## ZrTiCN [P4mm, tetragonal], substitutional B impurity at the C site (next to 5 Ti and 1 Zr), 1 in 8
PET-OMat-S (machine-learned potential) results
ΔE_sub: 0.79 eV

## Ga4HgAs4Se [R3m, rhombohedral], substitutional Br impurity at the Se site, 1 in 4
GGA-PBEsol results
remark: doubtful
ΔE_sub: 0.11 eV

## Ir3Fe [P4/mmm, tetragonal], substitutional Ca impurity at the Fe site, 1 in 8
GGA-PBEsol results
ΔE_sub: 1.14 eV

## YLuO3 [Cm], N substituting for O (site 7 of 9), 1 in 18
r2SCAN+D3(BJ)-ATM results
ΔE_sub: 5.79 eV

## Sr5Ga2Al3Sn [P-6m2], Pb substituting for Ga, 1 in 6
r2SCAN+SOC results
ΔE_sub: -0.06 eV

## rock salt ZnO [Fm-3m, cubic], substitutional Rh impurity at the Zn site, 1 in 16
GGA-PBEsol results
ΔE_sub: 3.30 eV

## Ga2Zn2Sc [I4/mmm, tetragonal], substitutional Si impurity at the Ga site, 1 in 10
r²SCAN results
ΔE_sub: 0.22 eV

## GaMnGe [P4/nmm, tetragonal], substitutional Li impurity at the Ga site, 1 in 8
r²SCAN results
ΔE_sub: -0.30 eV

## NiAs-type TiSe [P63/mmc], Ir substituting for Ti, 1 in 18
HSE06 results
remark: doubtful: the cells may differ in a second way, such as a distortion that only some of them made, so their differences needn't come from the stated change
ΔE_sub: 3.22 eV

## A15 PtMo3, substitutional Si impurity at the Pt site, 1 in 8
PET-OMat-S (machine-learned potential) results
ΔE_sub: -0.71 eV

## Au2Nb3 [I4/mmm, tetragonal], substitutional Ru impurity at the Au site, 1 in 10
HSE06 results
ΔE_sub: 0.25 eV

## Ba2AuS3 [C2/m], As substituting for Au, 1 in 5
GGA-PBEsol results
ΔE_sub: 0.33 eV

## α-Ge3N4, substitutional Co impurity at the Ge site (site 1 of 2), 1 in 12
GAM results
remark: doubtful: it includes the strain energy of another functional's geometry
ΔE_sub: 3.49 eV

## PtV3Hf2 [R-3m, rhombohedral], substitutional Zn impurity at the Pt site, 1 in 4
vdW-DF2 results
remark: doubtful: it includes the strain energy of another functional's geometry
ΔE_sub: 1.76 eV

## Zr2S [P-3m1, trigonal], substitutional Te impurity at the S site, 1 in 9
LDA results
remark: doubtful: it includes the strain energy of another functional's geometry
ΔE_sub: 3.63 eV

## La4GePTe2 [P2/m, monoclinic], substitutional S impurity at the P site, 1 in 4
LDA results
remark: doubtful: it includes the strain energy of another functional's geometry
ΔE_sub: -1.37 eV

## PdF2 [Pa-3], Sb substituting for Pd, 1 in 8
r2SCAN+rVV10 results
remark: doubtful: it includes the strain energy of another functional's geometry
ΔE_sub: -2.94 eV

## ZrNi6Si4 [P-6m2], Sn substituting for Si (6-fold site), 1 in 12
GGA-PBEsol results
ΔE_sub: 1.75 eV

## Ni5Fe [Amm2, orthorhombic], substitutional Au impurity at the Fe site, 1 in 6
GGA-PBEsol results
ΔE_sub: 0.98 eV

## Hg6CdTe7 [Cm, monoclinic], substitutional I impurity at the Te site (site 2 of 7), 1 in 21
MACE-MPA-0 (machine-learned potential) results
ΔE_sub: -0.12 eV

## Zn3Cd4Te7 [R3m, rhombohedral], substitutional Tl impurity at the Cd site (site 1 of 4), 1 in 12
PET-OMat-S (machine-learned potential) results
ΔE_sub: 1.06 eV

## Zn8Se3Te5 [P3m1, trigonal], substitutional Cl impurity at the Te site (site 5 of 5), 1 in 15
r2SCAN+rVV10 results
remark: doubtful: it includes the strain energy of another functional's geometry
ΔE_sub: 0.49 eV

## Zn11Sr [I4_1/amd, tetragonal], substitutional Au impurity at the Zn site (site 1 of 3), 1 in 22
N12 results
remark: doubtful: it includes the strain energy of another functional's geometry
ΔE_sub: -0.57 eV

## Ga6N2P3As [P3m1, trigonal], substitutional Se impurity at the As site, 1 in 4
r²SCAN results
remark: doubtful
ΔE_sub: 0.03 eV